When hydroxyl-terminated monoclinic HfO$_{2}$(001) with 7.6 bridging OH/nm², loaded with 1.9 HCl/nm² (1.05 nm² cell) is calculated with r2SCAN+rVV10 (remark: from a provisional projection), the arithmetic mean of the H-O ICOHP over added H atoms bonded to 1 O is -9.09 eV and the mean H-O bond order (ICOBI) for added H bonded to 1 O is 0.76.
When a rearranged form of amorphous InGaZnO4 with OH, after adsorbing 0.9 HCl per nm² (1.16 nm² cell) is calculated with r2SCAN+rVV10 (remark: a rebuilt layer, which a real surface needn't reach; from a provisional projection; one patch of a glass that a learned potential made), the arithmetic mean of the H-O ICOHP over added H atoms bonded to 1 O is -9.15 eV and the mean H-O bond order (ICOBI) for added H bonded to 1 O is 0.71.
We ran r2SCAN+rVV10 on hydroxylated rutile SnO2(110), with 4.7 terminal OH and 4.7 bridging OH per nm², after adsorbing 6.2 HF per nm² (1.29 nm² cell) (remark: from a provisional projection; sensitive to the slab's thickness) and found that its arithmetic mean of the H-O ICOHP over added H atoms bonded to 1 O is -9.24 eV and its mean H-O bond order (ICOBI) for added H bonded to 1 O is 0.75.
We ran r2SCAN+rVV10 on the initially clean, siloxane-terminated α-quartz SiO$_{2}$(0001) surface after adsorption of 1.4 HBr molecules per nm² (1.44 nm² cell) (remark: a rebuilt layer, which a real surface needn't reach; from a provisional projection) and found that its arithmetic mean of the H-O ICOHP over added H atoms bonded to 1 O is -9.62 eV and its mean H-O bond order (ICOBI) for added H bonded to 1 O is 0.72.